Simulation summary

With r2SCAN meta-GGA, we obtain for the (011) surface plane of silver metagermanate (Ag2GeO3) (P2_12_12_1) (top layer Ag, then a half-occupied layer of Ag and O, from the bulk band edges) a VBM depth below vacuum of 4.83 eV.